First-principles data

r2SCAN gives the Sr-Au-Ga compound Sr2Au3Ga (Cm) (non-spin-polarized) a mass per unit volume of 9.53 g/cm^3, a cohesion energy of 3.52 eV per atom and a density of states at the Fermi level of 0.55 per eV per atom.
r2SCAN gives GdIr (Cmcm) a mass per unit volume of 13.25 g/cm^3, an energy above the convex hull of competing phases of 46 meV per atom, a cohesion energy of 6.32 eV per atom and a density of states at the Fermi level of 0.21 per eV per atom.
revTPSS gives nickel (Ni) a mass per unit volume of 9.43 g/cm^3 and a density of states at the Fermi level of 1.40 per eV per atom. In the lab, it shows a density of 8.9 g/cm³ (cubic, 293 K).
r2SCAN+rVV10 predicts that the Ca-Tl-Bi compound CaTl2Bi (P4/mmm) has a mass per unit volume of 9.33 g/cm^3, an energy above the convex hull of competing phases of 25 meV per atom, a cohesion energy of 2.81 eV per atom and a density of states at the Fermi level of 0.30 per eV per atom.
r2SCAN gives 3R-calcium digermanide (R-3m) a mass per unit volume of 4.30 g/cm^3, an energy above the convex hull of competing phases of -48 meV per atom, a cohesion energy of 3.84 eV per atom and a density of states at the Fermi level of 0.15 per eV per atom.
r2SCAN+rVV10 predicts that Mg2Al2Se5 (magnesium aluminum selenide) (P-3m1) has a mass per unit volume of 3.97 g/cm^3, an energy above the convex hull of competing phases of 18 meV per atom and a cohesion energy of 3.94 eV per atom.
r2SCAN predicts that YMgGa (P-62m) has a mass per unit volume of 4.51 g/cm^3, an energy above the convex hull of competing phases of -52 meV per atom, a cohesion energy of 3.48 eV per atom and a density of states at the Fermi level of 0.11 per eV per atom.
r2SCAN predicts that SrNb5Se8 (strontium niobium selenide) (C2/m) has a mass per unit volume of 6.68 g/cm^3, an energy above the convex hull of competing phases of 110 meV per atom, a cohesion energy of 4.99 eV per atom and a density of states at the Fermi level of 0.25 per eV per atom.
r2SCAN+rVV10 predicts that alpha-cadmium(II) chromate has a mass per unit volume of 4.52 g/cm^3, an energy above the convex hull of competing phases of -97 meV per atom and a cohesion energy of 4.46 eV per atom. In experiments on it, the density is 4.5 g/cm³ (orthorhombic, 298 K).
r2SCAN predicts that beta-lithium metagallate has a mass per unit volume of 4.21 g/cm^3, an energy above the convex hull of competing phases of -87 meV per atom and a cohesion energy of 4.74 eV per atom. In experiments on it, the density is 4.19 g/cm³ (orthorhombic, class 2mm).
r2SCAN+rVV10 predicts that La3ZnCl3 (Pm-3m) has a mass per unit volume of 4.70 g/cm^3, an energy above the convex hull of competing phases of -15 meV per atom, a cohesion energy of 4.37 eV per atom and a density of states at the Fermi level of 0.22 per eV per atom.
r2SCAN+U gives TiWO4 (I41/amd) a mass per unit volume of 8.43 g/cm^3 and an energy above the convex hull of competing phases of 127 meV per atom.
r2SCANh predicts that BaErAgS3 (barium erbium silver sulfide) (C2/m) has a mass per unit volume of 5.77 g/cm^3 and an energy above the convex hull of competing phases of 9 meV per atom.
r2SCAN predicts that C14 Laves phase Mn2Th (P63/mmc) has a mass per unit volume of 9.25 g/cm^3, an energy above the convex hull of competing phases of 8 meV per atom, a cohesion energy of 4.15 eV per atom and a density of states at the Fermi level of 0.90 per eV per atom.
r2SCAN gives Ra3Y4O9 (radium yttrium oxide) (R32) a mass per unit volume of 6.98 g/cm^3, an energy above the convex hull of competing phases of -19 meV per atom and a cohesion energy of 6.30 eV per atom.
r2SCAN+rVV10 predicts that GaAl2Te3 (C2/m) has a mass per unit volume of 4.50 g/cm^3, an energy above the convex hull of competing phases of 0 meV per atom and a cohesion energy of 3.45 eV per atom.
r2SCAN predicts that MgGeB2O6 (R-3) has a mass per unit volume of 4.10 g/cm^3, an energy above the convex hull of competing phases of -3 meV per atom and a cohesion energy of 5.98 eV per atom.
r2SCAN gives FeSi4P4 (P1) a mass per unit volume of 3.39 g/cm^3, an energy above the convex hull of competing phases of -24 meV per atom and a cohesion energy of 4.36 eV per atom.
r2SCAN predicts that Ba3Tm4O9 (R32) has a mass per unit volume of 7.85 g/cm^3 and an energy above the convex hull of competing phases of 10 meV per atom.
r2SCAN predicts that CaAg2In (Fm-3m) has a mass per unit volume of 7.17 g/cm^3, an energy above the convex hull of competing phases of 30 meV per atom, a cohesion energy of 2.87 eV per atom and a density of states at the Fermi level of 0.40 per eV per atom.
r2SCAN gives GaTiTaO6 (gallium titanium tantalum oxide) (P42nm) a mass per unit volume of 6.81 g/cm^3, an energy above the convex hull of competing phases of 24 meV per atom and a cohesion energy of 6.49 eV per atom.
r2SCAN predicts that Fe7Ge (iron germanide) (I4/mmm) has a mass per unit volume of 7.93 g/cm^3, an energy above the convex hull of competing phases of 66 meV per atom, a cohesion energy of 4.55 eV per atom and a density of states at the Fermi level of 0.50 per eV per atom.
r2SCAN+rVV10 predicts that Na5AsS4Br2 (Amm2) has a mass per unit volume of 2.62 g/cm^3, an energy above the convex hull of competing phases of 56 meV per atom and a cohesion energy of 3.16 eV per atom.
r2SCAN predicts that Zn2InPN4 (Pmn21) has a mass per unit volume of 6.00 g/cm^3, an energy above the convex hull of competing phases of -23 meV per atom and a cohesion energy of 3.94 eV per atom.